Computed values

According to DFT (r2SCAN), Pt2Pd2Ni5 (C2/m) has a magnetization of 0.57 T and an electron spin polarisation at εF of -76 %. According to DFT (r2SCAN), Al2Ir2CoCrZr2 (P-4m2) has a magnetization of 0.12 T and an electron spin polarisation at εF of -8 %. According to DFT (r2SCAN), ZnPtPdNi (I-4m2) has a magnetization of 0.28 T and an electron spin polarisation at εF of -69 %. According to DFT (r2SCAN), Fe2Pd7Pt2 (P-1) has a magnetization of 0.71 T and an electron spin polarisation at εF of -54 %. At the DFT (r2SCAN) level, Tc2CaF11 (I4/mcm) shows a magnetization of 0.29 T and an electron spin polarisation at εF of 100 %. According to DFT (r2SCAN), Co8NbMg3 (P3m1) has a magnetization of 0.91 T and an electron spin polarisation at εF of -47 %. At the DFT (r2SCAN) level, La3Cu3Au (Imm2) shows a magnetization of 0.038 T and an electron spin polarisation at εF of -14 %. At the DFT (r2SCAN) level, Zn2CoHf6 (P-62m) shows a magnetization of 0.056 T and an electron spin polarisation at εF of 19 %. At the DFT (r2SCAN) level, K3Na3Nb8O35P5 (R32) shows a magnetization of 0.016 T. At the DFT (r2SCAN) level, IrSr6Ba8 (R-3) shows a magnetization of 0.014 T and an electron spin polarisation at εF of 15 %. According to DFT (r2SCAN), Zr2MgC (P63/mmc) has a magnetization of 0.024 T and an electron spin polarisation at εF of -17 %. At the r2SCAN+rVV10 level, AcCeTl2Se4 (P2/m) shows a magnetization of 0.045 T.